DFT results

thallium bromide (TlBr) [P6_3/mmc], (11-20) face, 11.2 Å thick film
functional: sX-LDA
calculated minimum vertical band gap: 2.672 eV
measured: bulk TlBr (Pm-3m): smallest direct gap = 3.02 eV

HfZrCl4Br4 [P2]
functional: rev-vdW-DF2
arithmetic mean of the Voigt and Reuss shear moduli: 5.28 GPa
VRH Young's modulus: 13.89 GPa
max. Γ phonon freq. (computed cell): 302.2 cm^-1
excess enthalpy over a mechanical mixture of P2/c HfCl2Br2 and P2/c ZrCl2Br2: -0.159 meV per atom
Voigt-Reuss-Hill Poisson ratio ν_VRH: 0.316

IrNiCu2Al4 [Cmm2], Ir_Ni⁰, 32-atom supercell
functional: r²SCAN
electronic DOS in a window of about ±0.4 eV centered on the Fermi energy: 0.232 states/eV per atom

Mg6Pt2Ag (10-10) surface [P-3m1], 11.9 Å thick film
functional: HSE06
electronic DOS in a window of about ±0.2 eV centered on the Fermi energy: 0.309 states/eV per atom

HfTaSn2S8 [C2/m], Bi_Sn, sublattice concentration 1/4
functional: HISS+SOC
electronic DOS in a window of about ±0.4 eV centered on the Fermi energy: 0.223 states/eV per atom

TiTaNbRh [P4mm]
functional: LDA
electronic DOS in a window of about ±0.2 eV centered on the Fermi energy: 0.710 states/eV per atom
Fermi-surface average of vF: 3.816 10⁵ m/s

Sn2PtS4Se2 [Cm]
functional: rVV10
remark: doubtful: it relaxed to a cell whose proportions differ from the given one's by over 8%
lowest zone-centre optic mode frequency (negative when imaginary): 55.00 cm^-1

NbAu3 [P4/mmm], Zn substituting for Au (next to 8 Au and 4 Nb), 1 in 24
functional: HSE06
electronic DOS in a window of about ±0.4 eV centered on the Fermi energy: 0.451 states/eV per atom

Hf2ZrTiSe8 [C2/m], isolated sheet, 1 ML
functional: HSE12s
calculated minimum vertical band gap: 0.871 eV

Pt2Cu3 [C2/m]
functional: r²SCAN
a-axis lattice constant: 8.264 Å
b: 3.791 Å
lattice parameter c: 5.858 Å

chalcopyrite copper indium sulfide, Hf_Cu, sublattice concentration 1/8
functional: r²SCAN
ΔE_sub: 1.2 eV

TaVSi (001) surface [Pnma], 15.7 Å thick film
functional: SCAN+rVV10
workfunction: 4.5 eV

Nb2MoAl3N6 [P3m1], neutral Nb-on-Al antisite (site 1 of 3), 48-atom cell, from the pure elements
functional: HSE06
remark: doubtful: it includes the strain energy of another functional's geometry
formation enthalpy: 0.3 eV

Cd2HgSeTe2 [C2], neutral Se vacancy, 24-atom cell, from the pure elements
functional: TM
remark: doubtful: it includes the strain energy of another functional's geometry
formation enthalpy: 2.3 eV

vanadium pentoxide (V2O5) [C2/m], isolated sheet, number of layers: 2
functional: r²SCAN+D3(BJ)
ionization potential (IP): 9.1 eV

Au6CuAl2 (001) surface [Fmmm], 12.4 Å thick film
functional: HSE06
workfunction: 4.8 eV

TaSn2S3Se3 [P3m1], Se_Sn⁰ (site 2 of 2), 36-atom supercell, referenced to the pure elements
functional: HSE06+D3(BJ)
remark: doubtful: it includes the strain energy of another functional's geometry
formation enthalpy: 2.4 eV

In3Se4 [R-3m], isolated sheet, 1 ML
functional: HISS
calculated VBM–CBM gap: 0.0 eV
measured: In3Se4 (phase not stated): optical gap = 0.55 eV (approximate, self-doped n-type)

Ti3Ni13 [P-6m2], Co_Ni (next to 8 Ni and 4 Ti), sublattice concentration 1/39
functional: PBEsol
electronic DOS in a window of about ±0.4 eV centered on the Fermi energy: 1.075 states/eV per atom
spin polarization near EF: -24.83 %
largest local spin magnetic moment μ_spin: 0.633 μB

HfSn4Se10 [P-3m1], I_Se (site 3 of 5), sublattice concentration 1/30
functional: HSE06+D3(BJ)
remark: doubtful
calculated widest DOS gap near the Fermi level EF: 0.911 eV

Ti2Rh9Cu [P4/mmm], Va_Rh⁰ (site 4 of 4), 48-atom supercell
functional: PBEsol
electronic DOS in a window of about ±0.4 eV centered on the Fermi energy: 0.953 states/eV per atom

BeCN2 (100) surface [I-4m2], 11.8 Å thick film
functional: PBEsol
EA: 2.4 eV

YSiTe3 [P-31m]
functional: HSE06+D3(BJ)
calculated widest DOS gap near the Fermi level EF: 1.504 eV
calculated HOMO-LUMO energy gap ΔEHL: 1.504 eV

MnFe3Si4 [R3], Ge_Si (next to 6 Fe, 1 Mn and 6 Si), sublattice concentration 1/16
functional: AM05
remark: doubtful: it includes the strain energy of another functional's geometry
ΔE_sub: 1.2 eV